Calculated properties

the reaction HF + Hf(OH)(OSiH<sub>3</sub>)<sub>3</sub> → SiH<sub>3</sub>(OH) + HfF(OH)(OSiH<sub>3</sub>)<sub>2</sub> in aqueous solution (in pure water, 1 M undissociated molecules, continuum solvation only) was studied in r²SCAN-D4/SMD//B3LYP-D4 (remark: checked against only a few measurements; the continuum hydrates HF too weakly), where its Gibbs energy of reaction at 25 °C equals -37.7 kJ/mol.
Within r²SCAN+rVV10, monoclinic HfO<sub>2</sub>, space group P21/c, doped with lutetium (6.25% of cation sites) and containing 1.56% compensating oxygen vacancies (in-plane cell vectors of the polar phase's (111) plane scaled by +2% biaxial strain, own orientation of lowest energy, one special quasi-random Hf<sub>30</sub>Lu<sub>2</sub>O<sub>63</sub> cell) is found to have an effective coordination number of Lu of 6.3, a mean bond length of Lu of 2.200 Å, an effective coordination number of Hf of 6.6, a mean bond length of Hf of 2.122 Å, an effective coordination number of O of 3.4 and a mean bond length of O of 2.123 Å.
GaAlAs2 (P-4m2) with Te on 6.25% of the As sites (1.4×10²¹ cm⁻³) (ordered alloy, periodic array of neutral dopants, at the undoped r2SCAN lattice, no spin-orbit coupling) was studied in LAK on r²SCAN geometries (remark: the same calculation in HSE06 missed its lab check; the sampled k-points may miss some valleys), where its rise of the absorption edge (undoped host with as many electrons in jellium) equals 0.366 eV, its optical effective mass (undoped host with as many electrons in jellium) equals 0.386 m_e and its unscreened plasma energy (undoped host with as many electrons in jellium) equals 2.21 eV.
the aqueous conversion of [Ti(C2H3O2)(H2O)5]²⁺ (pentagonal bipyramidal, doublet, ligand bound by 2 carboxyl O) to [Ti(C2H3O2)(H2O)5]²⁺ (octahedral, doublet, ligand bound by 1 carboxyl O) (ligand, in any protonation state: acetate) was studied in ωB97M-V/SMD//B3LYP-D4 with 12 explicit outer waters and a learned potential's vibrations (remark: not checked against measurements; unsure by about 10 kJ/mol), where its standard Gibbs energy change at 25 °C equals 1.0 kJ/mol.
Within harmonic transition-state theory on rev-vdW-DF2, the dissociation of Si(CH<sub>3</sub>)<sub>3</sub>(OC(CH<sub>3</sub>)(CHC(CH<sub>3</sub>)(O)))* into acac* and Si(CH<sub>3</sub>)<sub>3</sub>* on the Co(0001) surface (acac: acetylacetonate) (remark: this method missed its lab check on barriers) is found to have a log10 of the forward rate constant in s⁻¹ (200 °C) of 0.6, a log10 of the forward rate constant in s⁻¹ (300 °C) of 2.6, a log10 of the forward rate constant in s⁻¹ (400 °C) of 4.0, a log10 of the backward rate constant in s⁻¹ (300 °C, per site at unit coverages) of 2.4 and a log10 of the reaction probability per collision from the gas (300 °C) of -1.3.
Within r²SCAN+rVV10//rev-vdW-DF2, SiHI2 adsorbed on Si-terminated Mo3Si(110) precovered with 17.7 Mo per nm² (1.35 nm² cell) (remark: the same calculation in rev-vdW-DF2 missed its lab check on clean surfaces; an adsorbed state may be short-lived) is found to have a formation energy (against HI(g), SiH4(g) and H2(g)) of -4.90 eV.
an isolated Rh adatom at the B-type step (triangular microfacet) on Hf(0001) was studied in r²SCAN+rVV10 (remark: this method missed its lab check on metal adatoms; the slab's magnetism may be an artefact), where its adsorption energy at the step's foot, from the free atom (negative if bound) equals -7.346 eV.
Within rev-vdW-DF2//r²SCAN+rVV10, the etch step (*Si)2(*SiH)Si• + BCl3(g) → (*Si)2(*SiH)SiCl + BCl2(g) (the dangling bond taking Cl from BCl3) on H-Si(100) surface (2×1, 1 H on each dimer atom) (simulation cell of 1.18 nm²) (remark: not checked against measurements) is found to have an adsorption energy before reaction (negative if bound) of -0.62 eV, a reaction energy (from the separated reactants to the separated products) of 0.84 eV, a reaction energy (from the separated reactants to the adsorbed products, before desorption) of 0.61 eV and a desorption energy of the gaseous product of 0.23 eV.
The reaction CH3* + H* → CH2* + H2(g) (elimination from an adsorbed fragment; the group's H leaves with the other site's H) at two bonded surface atoms (Si-CH3 and C-H) on (11-20)-oriented 4H-SiC with an otherwise H-saturated surface (in-plane supercell area of 1.07 nm²) was studied in r²SCAN+rVV10, where its H-H distance at the transition state (a bond that the reaction forms) equals 0.82 Å, its C-H distance at the transition state (a bond that the reaction breaks, shorter of two) equals 1.89 Å, its C-H distance at the transition state (a bond that the reaction breaks, longer of two) equals 1.91 Å and its lower bound on the transition state's imaginary frequency equals 916 cm-1.
α-In<sub>2</sub>Se<sub>3</sub>-type AlGaSeTe<sub>2</sub> monolayer, atomic planes Te/Al/Se/Ga/Te from bottom to top (the polar form is the one with its fourfold metal below, lowest form kept from a search in a 2×2 cell, on the polar form's lattice, space group Cm) was studied in r²SCAN+rVV10 (remark: not checked against measurements; the gap closes away from the polar form, so it's sensitive to the k-mesh; the polar form is unstable; only roughly relaxed, and may have returned to the polar or another known form), where its energy relative to the polar form equals -178.00 meV per 5-atom cell.
zinc blende ZnS with Cd on 8.33% of the cation sites (stress-free, one quasi-random Zn44Cd4S48 cell) was studied in r²SCAN (remark: not checked against measurements), where its energy relative to the wurtzite phase equals -4.8 meV per formula unit.
Within HSE, the C<sub>As</sub>-Ga<sub>As</sub> complex in gallium arsenide (GaAs) (charge 0, spin 1/2, about Cs symmetry, nucleus: As with 4 Ga at 2.45 to 2.47 Å, 4.02 Å from the atom with the most spin, mean of 2 alike) (remark: probably depends on the cell's size) is found to have a net spin on the atom (in its Voronoi cell) of 0.062 electrons, a net s spin on the atom (in its PAW sphere) of 0.002 electrons, a net p spin on the atom (in its PAW sphere) of 0.034 electrons and a net d spin on the atom (in its PAW sphere) of 0.001 electrons.
fcc Ir (perfect crystal) (uniaxially strained normal to (331) at 0 K, clamped laterally, no shear deformation, smallest cell, slip suppressed by construction) was studied in GGA-PBEsol (remark: not checked against measurements), where its ideal tensile strength (the highest normal stress) equals 50.1 GPa.
The etch step *Hf + *OH + HCl(g) → *Hf-Cl + H2O(g) (HCl turning OH into H2O) on amorphous HfO<sub>2</sub> with an OH coverage of 6.7 nm⁻² (surface area of 1.19 nm² per cell) was studied in r²SCAN+rVV10 (remark: not checked against measurements; a barrierless path may exist; a higher saddle may lie on the way; a lower path may exist; one patch of a glass that a learned potential made; the saddle covers only a later part of the step; the saddle covers only part of the step), where its reverse barrier (from the adsorbed products) equals 0.10 eV.
Technetium replacing zinc in B4 OZn (charge +2, spin 1/2, about Cs symmetry, nucleus: Tc with 5 O at 1.84 to 2.15 Å, part of the defect and with the most spin) was studied in DD-PBE0 on HSE06 geometries (remark: the ground state is unsure), where its net spin on the atom (in its Voronoi cell) equals 0.812 electrons.
BP:Si (F-43m, [Si] = 1.3×10²¹ cm⁻³, 3.12% of the B sublattice) (neutral dopants arranged periodically, fixed undoped r2SCAN cell, without spin-orbit interaction) was studied in r²SCAN (remark: not checked against measurements), where its Fermi level above the conduction band edge equals 0.299 eV.
Within RPBE, diffusion of the pair of substitutional Cu and a vacancy on Si sites along the (114)[1-10] symmetric tilt grain boundary in C11b WSi2 (remark: not checked against measurements) is found to have a migration barrier (along [1-10]) of 1.25 eV and a migration barrier (along [22-1]) of 3.19 eV.
Within LC-ωPBE-D3(BJ)/SMD//B3LYP-D4, the aqueous cleavage of the In-As bond of In(OH)2(H2O)-AsH2 (a cluster model of InAs) by acid hydrolysis with H3O⁺ (4 further explicit waters, etchant at 1 mol/L, hydrolysis) (remark: this method missed its lab check; includes the metal's uptake of water; the metal may hold too few waters) is found to have a Gibbs energy of the reactant complex relative to the separated reactants (25 °C) of -42.5 kJ/mol, a Gibbs energy of the first transition state relative to the separated reactants (3 H transfers, 25 °C) of 31.9 kJ/mol, a Gibbs energy of the intermediate relative to the separated reactants (with the bond whole and no new group other than water on the metal, 25 °C) of -18.8 kJ/mol, a Gibbs energy of the second transition state relative to the separated reactants (In-As breaks, 25 °C) of 12.9 kJ/mol and a Gibbs energy of the product complex relative to the separated reactants (25 °C) of -13.0 kJ/mol.
The reaction O-H* + Mg(EtCp)2 → O-Mg(EtCp)* + EtCpH (first ligand exchange) on SiO<sub>2</sub>(101) (α-cristobalite, 4.9 single silanols/nm²) (in-plane supercell area of 1.63 nm²) was studied in RPBE//r²SCAN+rVV10 (remark: not checked against measurements), where its reaction energy (from the separated reactants to the separated products) equals 0.15 eV, its reaction energy (from the separated reactants to the separated products, at the best site found) equals -0.56 eV, its reaction energy (from the separated reactants to the adsorbed products, before desorption) equals 0.11 eV and its desorption energy of the gaseous product equals 0.04 eV.
An ordered monolayer of the phosphonic acid C6H7O3P (R-PO(OH)2 → RPO3H* + ½ H2, R = phenyl) on bare CoSi2(111), ending in a Si-Co-Si trilayer (2-molecule cell, 3.28 molecules/nm²) was studied in optB88-vdW on rev-vdW-DF2 geometries (remark: not checked against measurements; a proton has passed between the heads, so the equation gives their average form), where its reaction energy per molecule (from the uncoated surface and the gas, negative if favourable) equals -2.41 eV.
Within r²SCAN, interstitial Ir in amorphous Sc<sub>2</sub>O<sub>3</sub> (total cell charge +2, mean over cells of the lowest-energy site) (remark: a learned potential made the glass) is found to have a Bader charge of Ir of 0.82 e and a net spin moment of 1 μB.
Within PBEsol on rescaled r²SCAN geometries, a free-standing 2.96 nm thick (111) film of Ta in Im-3m (31 atomic layers) (remark: this method missed its lab check on elements' work functions) is found to have a work function of 3.90 eV.
Within RPBE on r²SCAN+rVV10 geometries, a shorted MIM structure with iridium-terminated IrAl(001) plates and a (001)-oriented P4mm PbZr<sub>0.5</sub>Ti<sub>0.5</sub>O<sub>3</sub> insulator (17 cation planes thick, ending in (Zr,Ti)O2, ordered alloy, CsCl-type IrAl strained to fit the film, abrupt single-domain model) (remark: not checked against measurements; the electrode is strained by up to 5.7%; sensitive to the k-mesh; carriers spilled into the film in r2SCAN+rVV10, so barriers and fields reflect a pinned band edge, not the interface) is found to have an out-of-plane electric field in the film (negative if it opposes the polarization) of -3.6 MV/cm.
gaseous NiCl2(py) (name: dichloro(pyridine)nickel) was studied in G0W0@ωB97X-D3(BJ)//ωB97X-D3(BJ) (remark: not checked against measurements), where its binding energy of occupied level 25 (counted from the highest, with levels of like energy grouped) equals 15.0 eV, its binding energy of occupied level 26 (counted from the highest, with levels of like energy grouped) equals 15.0 eV, its binding energy of occupied level 27 (counted from the highest, with levels of like energy grouped) equals 15.6 eV, its binding energy of occupied level 28 (counted from the highest, with levels of like energy grouped) equals 15.8 eV, its binding energy of occupied level 29 (counted from the highest, with levels of like energy grouped) equals 15.9 eV and its binding energy of occupied level 30 (counted from the highest, with levels of like energy grouped) equals 17.1 eV.